[DFT (r2SCAN)] ordered Ba0.5Ca0.5Ag2 (Pmma, no. 51), 2:2 superlattice: volume = 26.5 A^3/atom
[vdW-DF2] HfZrNb2 (Cmm2): N(E) within ~0.4 eV of E_F = 1.621 states/eV per atom
[MS-PBEl] HgCN2 (R-3m, no. 166): electron effective mass = 0.46 m_0
[v2-sregTM] TiGeO4 (P2_1, no. 4), 4:4 superlattice: theoretical band gap E_g = 4.06 eV